{"formula": "Zr2Si", "sg": "I4/mcm", "case": "(111) surface", "xc": "r²SCAN", "surface energy [J/m²]": 2.20}
{"formula": "Zr2ON2", "sg": "C2/m", "case": "(40-1) surface", "xc": "r²SCAN", "surface energy [J/m²]": 1.36}
{"formula": "low-temperature argyrodite Ag9GaSe6", "case": "(111) surface", "xc": "r2SCAN+rVV10", "surface energy [J/m²]": 0.58}
{"formula": "Na2Mg2O3", "sg": "P2_1/c", "case": "(11-3) surface", "xc": "r²SCAN", "surface energy [J/m²]": 0.96}
{"formula": "KCdAsO4", "sg": "Pnma", "case": "(110) surface", "xc": "r²SCAN", "remark": "perhaps lowered by a distortion", "surface energy [J/m²]": 0.57}
{"formula": "V6GeSi", "sg": "Pm-3", "case": "(211) surface", "xc": "r²SCAN", "surface energy [J/m²]": 2.50}
{"formula": "Ba2Nb5O9", "sg": "P4/mmm", "case": "(101) surface", "xc": "r²SCAN", "surface energy [J/m²]": 1.48}
{"formula": "Sc2CuGe", "sg": "P2_1/m", "case": "(100) surface", "xc": "r²SCAN", "surface energy [J/m²]": 1.17}
{"formula": "YNiSb", "sg": "F-43m", "case": "(110) surface, no spin", "xc": "r²SCAN", "surface energy [J/m²]": 1.36}
{"formula": "C6H18B10O2", "sg": "P-1", "case": "(10-1) surface", "xc": "r2SCAN+rVV10", "surface energy [J/m²]": 0.10}
{"formula": "NbWSi", "sg": "Pnma", "case": "(101) surface", "xc": "r²SCAN", "surface energy [J/m²]": 2.49}
{"formula": "La3Ni3Zn", "sg": "Cmcm", "case": "(010) surface, no spin", "xc": "GGA-PBEsol", "surface energy [J/m²]": 1.02}
{"formula": "Ag7CuTa4Nb4O24", "sg": "I4mm", "case": "(001) surface", "xc": "r²SCAN", "remark": "perhaps lowered by a distortion", "surface energy [J/m²]": 0.84}
{"formula": "Ga2TeSe4", "sg": "I4/m", "case": "(100) surface", "xc": "r²SCAN", "surface energy [J/m²]": 0.22}
{"formula": "Sm3Co2Ge3", "sg": "Cmcm", "case": "(041) surface, no spin", "xc": "GGA-PBEsol", "surface energy [J/m²]": 1.10}
{"formula": "Cu2PS4", "sg": "I-42m", "case": "(301) surface", "xc": "r²SCAN", "surface energy [J/m²]": 0.31}
{"formula": "NaCu3Sb2", "sg": "C2/m", "case": "(001) surface", "xc": "r²SCAN", "surface energy [J/m²]": 0.30}
{"formula": "Ba2SiSe2S2", "sg": "P2_1/m", "case": "(011) surface", "xc": "r2SCAN+rVV10", "surface energy [J/m²]": 0.44}
{"formula": "Zr5Al4", "sg": "P6_3/mcm", "case": "(10-10) surface", "xc": "r²SCAN", "surface energy [J/m²]": 1.72}
{"formula": "Rb2Zn5As4", "sg": "Cmcm", "case": "(001) surface", "xc": "r²SCAN", "surface energy [J/m²]": 0.42}
{"formula": "VIn31Sn16Se16", "sg": "P2", "case": "(100) surface", "xc": "r2SCAN+rVV10", "surface energy [J/m²]": 0.66}
{"formula": "MnRh16Pt7", "sg": "Cm", "case": "(001) surface", "xc": "r²SCAN", "surface energy [J/m²]": 2.39}
{"formula": "Na2InAlTe4", "sg": "I-4", "case": "(101) surface", "xc": "r2SCAN+rVV10", "surface energy [J/m²]": 0.36}
{"formula": "Ti2Be3Zn", "sg": "P63/mmc", "case": "(10-11) surface", "xc": "r²SCAN", "surface energy [J/m²]": 2.36}
{"formula": "BaGaN", "sg": "P4/nmm", "case": "(001) surface", "xc": "r²SCAN", "surface energy [J/m²]": 0.41}
{"formula": "Nb4O5", "sg": "P4_2/nmc", "case": "(201) surface", "xc": "r²SCAN", "surface energy [J/m²]": 1.51}
{"formula": "RbPbBr3", "sg": "Pnma", "case": "(101) surface", "xc": "r2SCAN+rVV10", "surface energy [J/m²]": 0.20}
{"formula": "Sc8OsV7O32", "sg": "C2", "case": "(010) surface", "xc": "r²SCAN", "surface energy [J/m²]": 0.45}
{"formula": "Ag2MgSnSe4", "sg": "I-42m", "case": "(001) surface", "xc": "r2SCAN+rVV10", "surface energy [J/m²]": 0.34}
{"formula": "Ca3Pt8Hg", "sg": "R3m", "case": "(01-15) surface", "xc": "r2SCAN+rVV10", "surface energy [J/m²]": 1.66}
{"formula": "CuC2N3", "sg": "Cmcm", "case": "(110) surface", "xc": "r2SCAN+rVV10", "surface energy [J/m²]": 0.17}
{"formula": "TiRuSi", "sg": "Ima2", "case": "(231) surface", "xc": "r²SCAN", "surface energy [J/m²]": 2.22}